transition-state theory on optB88-vdW//r2SCAN+rVV10 (no better than guessing on published processes) predicts that the initial uptake of Mo(CO)6 after the inhibitor benzotriazole (100 Pa; a full layer wherever it stays) on bare W(110) versus amorphous Si₃N₄ with 4.3 NH₂ and 4.3 NH per nm² (under 10 Pa of precursor) (remark: r2SCAN+rVV10 missed its lab check on sticking probabilities; first steps on ideal surfaces, not a film's selectivity; one patch of a glass that a learned potential made; the limits are for a further step that takes 1 s or no time; the slab has a lower form; this approach missed its lab check on selectivity; uptake on W(110) is rough) has a lower bound on log10 of the ratio of uptake rates, W(110) to Si₃N₄, at 250 °C of 11.5, a lower bound on log10 of the ratio of uptake rates, W(110) to Si₃N₄, at 350 °C of 7.2, an upper end of the range of log10(rate on W(110) / rate on Si₃N₄) for uptake at 250 °C of 13.9 and an upper end of the range of log10(rate on W(110) / rate on Si₃N₄) for uptake at 350 °C of 12.3.